Calculated properties

NbTi₃N₄ [I4/mmm]
functional: PBE
average volume per atom: 9.9 Å^3/atom

GaBAsSb [R3m], in the InBAsSb lattice
functional: PBE
lowest optical-branch frequency at the BZ center (negative for an imaginary mode): 75.38 1/cm

Zn₅S₄Se [I4̄m2], +1.2% (001) biaxial strain
functional: HSEsol
calculated lowest direct bandgap: 2.922 eV

SnSi2 [P3m1], -1.2% biaxial strain in the (0001) plane
functional: PBE
strain perpendicular to the (0001) plane: 0.545 %

HfSi2O6 [C222]
functional: rSCAN
calculated lowest direct bandgap: 5.654 eV

Ga₂SeS [P6̄m2]
functional: rev-vdW-DF2
average volume per atom: 23.3 Å^3/atom

Si3N4 [Fd-3m], on the lattice of Ge3N4
functional: PBE+D3(BJ)
calculated lowest direct bandgap: 2.681 eV
lab value: unstrained Si3N4 (γ, spinel, Fd-3m): band gap = 5.05 eV

IrSrBa₂O₆ [Fm3̄m]
functional: PBE
magnetic moment per atom: 0.30 μB per atom